Computed values

formula	space group	functional	mean Bader basin volume (Ti) [Å³]	mean Bader basin volume (Mn) [Å³]	mean Bader basin volume (Fe) [Å³]	mean Bader basin volume (Si) [Å³]
TiMnFeSi	F-43m	r²SCAN	8.7	11.7	12.4	13.4